Computed values

According to detailed balance with unit sticking on r2SCAN+rVV10//rev-vdW-DF2, SiHF$_{3}$* on Si-terminated PtSi(011) (setting with b < a < c) (remark: the same calculation in rev-vdW-DF2 missed its lab check on binding energies) has a common logarithm of the desorption rate coefficient k$_{des}$ in s⁻¹ at 200 °C of 12.8, a common logarithm of the desorption rate coefficient k$_{des}$ in s⁻¹ at 300 °C of 13.1 and a common logarithm of the desorption rate coefficient k$_{des}$ in s⁻¹ at 400 °C of 13.2.
At the detailed balance with unit sticking on rev-vdW-DF2 level, Al(N(CH3)2)2Cp adsorbed on Al-terminated Al3Ti(110) (remark: this method missed its lab check on binding energies) shows a common logarithm of the desorption rate coefficient k$_{des}$ in s⁻¹ at 200 °C of -7.2, a common logarithm of the desorption rate coefficient k$_{des}$ in s⁻¹ at 300 °C of -2.3 and a common logarithm of the desorption rate coefficient k$_{des}$ in s⁻¹ at 400 °C of 1.1.
According to detailed balance with unit sticking on rev-vdW-DF2, cyclo-CH(CH$_{3}$)CH$_{2}$CH$_{2}$CH$_{2}$CH$_{2}$_ads at the Pt(111) surface (remark: this method missed its lab check on binding energies) has a common logarithm of the desorption rate coefficient k$_{des}$ in s⁻¹ at 200 °C of 8.3, a common logarithm of the desorption rate coefficient k$_{des}$ in s⁻¹ at 300 °C of 9.7 and a common logarithm of the desorption rate coefficient k$_{des}$ in s⁻¹ at 400 °C of 10.7.
At the detailed balance with unit sticking on optB88-vdW//rev-vdW-DF2 level, chlorine adatom on the (0001) face of Ti$_{5}$Si$_{3}$ with both silicon and titanium in the terminating layer (remark: the same calculation in rev-vdW-DF2 missed its lab check on binding energies; the program warned about an electronic state) shows a common logarithm of the desorption rate coefficient k$_{des}$ in s⁻¹ at 200 °C of -38.6, a common logarithm of the desorption rate coefficient k$_{des}$ in s⁻¹ at 300 °C of -29.3 and a common logarithm of the desorption rate coefficient k$_{des}$ in s⁻¹ at 400 °C of -22.8.
At the detailed balance with unit sticking on optB88-vdW//rev-vdW-DF2 level, SiCl$_{3}$I adsorbed at the Ru/Si-terminated (110) face of CsCl-type RuSi (remark: the same calculation in rev-vdW-DF2 missed its lab check on binding energies) shows a common logarithm of the desorption rate coefficient k$_{des}$ in s⁻¹ at 200 °C of 9.0, a common logarithm of the desorption rate coefficient k$_{des}$ in s⁻¹ at 300 °C of 10.2 and a common logarithm of the desorption rate coefficient k$_{des}$ in s⁻¹ at 400 °C of 11.1.
At the detailed balance with unit sticking on r2SCAN+rVV10//rev-vdW-DF2 level, SiO adsorbed on Si-terminated IrSi(011) (axes b < a < c) (remark: the same calculation in rev-vdW-DF2 missed its lab check on binding energies) shows a common logarithm of the desorption rate coefficient k$_{des}$ in s⁻¹ at 200 °C of -21.5, a common logarithm of the desorption rate coefficient k$_{des}$ in s⁻¹ at 300 °C of -14.8 and a common logarithm of the desorption rate coefficient k$_{des}$ in s⁻¹ at 400 °C of -10.2.
According to detailed balance with unit sticking on optB88-vdW//rev-vdW-DF2, Si(CH$_{3}$)$_{3}$(OC(CF$_{3}$)(CHC(CF$_{3}$)(O)))(ads) on Ru(0001) (remark: the same calculation in rev-vdW-DF2 missed its lab check on binding energies) has a common logarithm of the desorption rate coefficient k$_{des}$ in s⁻¹ at 200 °C of -9.5, a common logarithm of the desorption rate coefficient k$_{des}$ in s⁻¹ at 300 °C of -4.3 and a common logarithm of the desorption rate coefficient k$_{des}$ in s⁻¹ at 400 °C of -0.6.
At the detailed balance with unit sticking on optB88-vdW//rev-vdW-DF2 level, the BH$_{2}$OC(CF$_{3}$)(CHC(CF$_{3}$)(O)) adsorbate on Ir(211) (remark: the same calculation in rev-vdW-DF2 missed its lab check on binding energies; a bond is so stretched that an adsorbate may be little more than its pieces; some starts fell apart, so it may be short-lived) shows a common logarithm of the desorption rate coefficient k$_{des}$ in s⁻¹ at 200 °C of -11.1, a common logarithm of the desorption rate coefficient k$_{des}$ in s⁻¹ at 300 °C of -6.0 and a common logarithm of the desorption rate coefficient k$_{des}$ in s⁻¹ at 400 °C of -2.5.
According to detailed balance with unit sticking on RPBE//rev-vdW-DF2, NO on the (110) surface of tungsten (remark: the same calculation in rev-vdW-DF2 missed its lab check on binding energies; some starts fell apart, so it may be short-lived) has a common logarithm of the desorption rate coefficient k$_{des}$ in s⁻¹ at 200 °C of -14.5, a common logarithm of the desorption rate coefficient k$_{des}$ in s⁻¹ at 300 °C of -9.1 and a common logarithm of the desorption rate coefficient k$_{des}$ in s⁻¹ at 400 °C of -5.2.
At the detailed balance with unit sticking on r2SCAN+rVV10//rev-vdW-DF2 level, SiH$_{3}$OC(CH$_{3}$)(CHC(CH$_{3}$)(O)) adsorbed at the Si-terminated (111) face of NiSi$_{2}$ (remark: the same calculation in rev-vdW-DF2 missed its lab check on binding energies; a lower, chelated state may have been missed) shows a common logarithm of the desorption rate coefficient k$_{des}$ in s⁻¹ at 200 °C of -1.4, a common logarithm of the desorption rate coefficient k$_{des}$ in s⁻¹ at 300 °C of 2.1 and a common logarithm of the desorption rate coefficient k$_{des}$ in s⁻¹ at 400 °C of 4.6.
According to detailed balance with unit sticking on optB88-vdW//rev-vdW-DF2, Ta(N(CH3)2)5 adsorbed on N-terminated ε-TaN(10-11) (remark: the same calculation in rev-vdW-DF2 missed its lab check on binding energies; some starts fell apart, so it may be short-lived) has a common logarithm of the desorption rate coefficient k$_{des}$ in s⁻¹ at 200 °C of -6.3, a common logarithm of the desorption rate coefficient k$_{des}$ in s⁻¹ at 300 °C of -1.1 and a common logarithm of the desorption rate coefficient k$_{des}$ in s⁻¹ at 400 °C of 2.4.
According to detailed balance with unit sticking on r2SCAN+rVV10//rev-vdW-DF2, SiH3Cl adsorbed on Co/Si-terminated CoSi(100) (remark: the same calculation in rev-vdW-DF2 missed its lab check on binding energies; the slab's lower magnetic state isn't used) has a common logarithm of the desorption rate coefficient k$_{des}$ in s⁻¹ at 200 °C of -1.8, a common logarithm of the desorption rate coefficient k$_{des}$ in s⁻¹ at 300 °C of 1.4 and a common logarithm of the desorption rate coefficient k$_{des}$ in s⁻¹ at 400 °C of 3.6.
According to detailed balance with unit sticking on optB88-vdW//rev-vdW-DF2, Al(CH$_{3}$)Cl$_{2}$ on the (111) surface of molybdenum (remark: the same calculation in rev-vdW-DF2 missed its lab check on binding energies) has a common logarithm of the desorption rate coefficient k$_{des}$ in s⁻¹ at 200 °C of -18.0, a common logarithm of the desorption rate coefficient k$_{des}$ in s⁻¹ at 300 °C of -11.8 and a common logarithm of the desorption rate coefficient k$_{des}$ in s⁻¹ at 400 °C of -7.4.
At the detailed balance with unit sticking on rev-vdW-DF2 level, CpH adsorbed on Mo/Si-terminated tetragonal MoSi2(110) (remark: this method missed its lab check on binding energies) shows a common logarithm of the desorption rate coefficient k$_{des}$ in s⁻¹ at 200 °C of 0.1, a common logarithm of the desorption rate coefficient k$_{des}$ in s⁻¹ at 300 °C of 3.3 and a common logarithm of the desorption rate coefficient k$_{des}$ in s⁻¹ at 400 °C of 5.5.
According to detailed balance with unit sticking on RPBE//rev-vdW-DF2, CH$_{2}$CHCCH(ads) on Al-terminated CuAl$_{2}$(001), θ phase (remark: the same calculation in rev-vdW-DF2 missed its lab check on binding energies) has a common logarithm of the desorption rate coefficient k$_{des}$ in s⁻¹ at 200 °C of 0.1, a common logarithm of the desorption rate coefficient k$_{des}$ in s⁻¹ at 300 °C of 3.4 and a common logarithm of the desorption rate coefficient k$_{des}$ in s⁻¹ at 400 °C of 5.7.
At the detailed balance with unit sticking on r2SCAN+rVV10//rev-vdW-DF2 level, TiCpCl3 adsorbed on Si-terminated TiSi(210) (axes b < c < a) (remark: the same calculation in rev-vdW-DF2 missed its lab check on binding energies) shows a common logarithm of the desorption rate coefficient k$_{des}$ in s⁻¹ at 200 °C of -3.1, a common logarithm of the desorption rate coefficient k$_{des}$ in s⁻¹ at 300 °C of 0.6 and a common logarithm of the desorption rate coefficient k$_{des}$ in s⁻¹ at 400 °C of 3.1.
At the detailed balance with unit sticking on r2SCAN+rVV10//rev-vdW-DF2 level, bromine adatom on the (111) face of Al$_{3}$Sc with both aluminum and scandium in the terminating layer (remark: the same calculation in rev-vdW-DF2 missed its lab check on binding energies) shows a common logarithm of the desorption rate coefficient k$_{des}$ in s⁻¹ at 200 °C of -24.3, a common logarithm of the desorption rate coefficient k$_{des}$ in s⁻¹ at 300 °C of -17.6 and a common logarithm of the desorption rate coefficient k$_{des}$ in s⁻¹ at 400 °C of -13.0.
According to detailed balance with unit sticking on rev-vdW-DF2, cyclo[C(CH$_{2}$CH$_{3}$)CH$_{2}$CH$_{2}$CH$_{2}$CH]* on Al/Ir-terminated IrAl(110) (remark: this method missed its lab check on binding energies) has a common logarithm of the desorption rate coefficient k$_{des}$ in s⁻¹ at 200 °C of 5.5, a common logarithm of the desorption rate coefficient k$_{des}$ in s⁻¹ at 300 °C of 7.7 and a common logarithm of the desorption rate coefficient k$_{des}$ in s⁻¹ at 400 °C of 9.2.
According to detailed balance with unit sticking on optB88-vdW//rev-vdW-DF2, H2 adsorbed on Si/Ti-terminated C54-TiSi2(131) (axes a < b < c) (remark: the same calculation in rev-vdW-DF2 missed its lab check on binding energies) has a common logarithm of the desorption rate coefficient k$_{des}$ in s⁻¹ at 200 °C of 10.4, a common logarithm of the desorption rate coefficient k$_{des}$ in s⁻¹ at 300 °C of 11.0 and a common logarithm of the desorption rate coefficient k$_{des}$ in s⁻¹ at 400 °C of 11.3.
At the detailed balance with unit sticking on r2SCAN+rVV10//rev-vdW-DF2 level, CH$_{3}$NCH$_{2}$ on the (0001) surface of cobalt (remark: the same calculation in rev-vdW-DF2 missed its lab check on binding energies) shows a common logarithm of the desorption rate coefficient k$_{des}$ in s⁻¹ at 200 °C of 0.2, a common logarithm of the desorption rate coefficient k$_{des}$ in s⁻¹ at 300 °C of 3.3 and a common logarithm of the desorption rate coefficient k$_{des}$ in s⁻¹ at 400 °C of 5.4.
According to detailed balance with unit sticking on r2SCAN+rVV10//rev-vdW-DF2, NiCp(NO) adsorbed on Ni-terminated δ-Ni2Si(100) (axes b < a < c) (remark: the same calculation in rev-vdW-DF2 missed its lab check on binding energies) has a common logarithm of the desorption rate coefficient k$_{des}$ in s⁻¹ at 200 °C of -16.9, a common logarithm of the desorption rate coefficient k$_{des}$ in s⁻¹ at 300 °C of -10.9 and a common logarithm of the desorption rate coefficient k$_{des}$ in s⁻¹ at 400 °C of -6.7.
At the detailed balance with unit sticking on optB88-vdW//rev-vdW-DF2 level, MoI4 adsorbed on Si-terminated Mo5Si3(110) (remark: the same calculation in rev-vdW-DF2 missed its lab check on binding energies; some starts fell apart, so it may be short-lived) shows a common logarithm of the desorption rate coefficient k$_{des}$ in s⁻¹ at 200 °C of -18.7, a common logarithm of the desorption rate coefficient k$_{des}$ in s⁻¹ at 300 °C of -12.3 and a common logarithm of the desorption rate coefficient k$_{des}$ in s⁻¹ at 400 °C of -7.7.
According to detailed balance with unit sticking on RPBE//rev-vdW-DF2, AlI$_{3}$/NiAl(110) with mixed Al/Ni termination (remark: the same calculation in rev-vdW-DF2 missed its lab check on binding energies) has a common logarithm of the desorption rate coefficient k$_{des}$ in s⁻¹ at 200 °C of 8.8, a common logarithm of the desorption rate coefficient k$_{des}$ in s⁻¹ at 300 °C of 10.2 and a common logarithm of the desorption rate coefficient k$_{des}$ in s⁻¹ at 400 °C of 11.1.
According to detailed balance with unit sticking on rev-vdW-DF2, CH3NH2 adsorbed on Si-terminated CoSi2(111) (remark: this method missed its lab check on binding energies) has a common logarithm of the desorption rate coefficient k$_{des}$ in s⁻¹ at 200 °C of 5.2, a common logarithm of the desorption rate coefficient k$_{des}$ in s⁻¹ at 300 °C of 7.1 and a common logarithm of the desorption rate coefficient k$_{des}$ in s⁻¹ at 400 °C of 8.4.